Computed values

| compound | space group | case | functional | minimum interatomic distance r_min for Zn-Zn pairs [Å] | shortest Zn–Ru distance [Å] | minimum interatomic distance r_min for Ru-Ru pairs [Å] |
|---|---|---|---|---|---|---|
| Ru | P6₃/mmc | randomly distributed Zn_Ru substitutional defects, N_defects/N_sites = 6.2/100 | DFT (PBEsol) | 2.62 | 2.62 | 2.56 |